Simulation summary

When PCl2(NCO) → PCl(NCO) + Cl (gas phase) is calculated with PBE0-D3(BJ)//ωB97X-D3(BJ) (remark: not checked against measurements), the ΔE_diss(0 K) is 3.25 eV.
When the reaction SiH3(g) + H* → SiH4(g) (abstraction by a radical) at a surface Ge atom on H-covered Ge(111) (1.25 nm² cell) is calculated with HSE06-D3(BJ)//r²SCAN+rVV10 (remark: not checked against measurements; other bonds change too), the adsorption energy before reaction (negative if bound) is -0.35 eV.
We ran rev-vdW-DF2 on Al(C2H5)2F on the Al/Ir-terminated (110) surface of IrAl and found that its ΔZPE_ads is 0.04 eV, its adsorbate net charge from Bader charge analysis is 0.25 e, its ΔWF on adsorption, 1.02 nm² per adsorbate is -0.47 eV and its upper end of the adsorbate's harmonic vibrational spectrum is 2987 cm⁻¹.
We ran LAK + Boltzmann transport with a constant mean free path on ZrGa2 (Cmmm) (r2SCAN structure, axes a < c < b) (remark: the same calculation in r2SCAN missed its lab check) and found that its apparent carrier concentration from the magnitude of the mean Hall coefficient at 295 K is 1.46 ×10²² cm⁻³ and its Hall mobility at 295 K normalized to a 1 nm mean free path is 2.33 cm² V⁻¹ s⁻¹.